Sc₄Se₃S (space group No. 166) (spin-orbit: if heavy) was studied in DFT-r2SCAN, where its α²F-weighted log-average phonon energy from r2SCAN, including any correction for SOC equals 14.6 meV, its r2SCAN London penetration depth λL in the clean limit, including any SOC correction equals 68 nm, its r2SCAN superconducting coherence length in the clean limit, including any spin-orbit correction equals 125 nm, its relative spread of the superconducting gap over the Fermi surface (r2SCAN, with any SOC correction) equals 58 % and its product λ⟨ω²⟩ of EPC constant and mean square phonon frequency in r2SCAN, with any SOC correction equals 198 meV².

Within DFT-r2SCAN, L12 ZrAl₃ (spin-orbit: if heavy) is found to have an α²F-weighted log-average phonon energy from r2SCAN, including any correction for SOC of 24.5 meV, a r2SCAN London penetration depth λL in the clean limit, including any SOC correction of 34 nm, a r2SCAN superconducting coherence length in the clean limit, including any spin-orbit correction of 1870 nm and a product λ⟨ω²⟩ of EPC constant and mean square phonon frequency in r2SCAN, with any SOC correction of 299 meV².

Within DFT-r2SCAN, MoGeAs (space group No. 12) (spin-orbit: if heavy) is found to have an α²F-weighted log-average phonon energy from r2SCAN, including any correction for SOC of 20.6 meV and a product λ⟨ω²⟩ of EPC constant and mean square phonon frequency in r2SCAN, with any SOC correction of 81 meV².

Within DFT-r2SCAN, Sc₅SiSe₅ (space group No. 8) (spin-orbit: if heavy) is found to have an α²F-weighted log-average phonon energy from r2SCAN, including any correction for SOC of 21.6 meV, a product λ⟨ω²⟩ of EPC constant and mean square phonon frequency in r2SCAN, with any SOC correction of 113 meV² and a depairing critical current density in the clean limit of 0.00 MA/cm².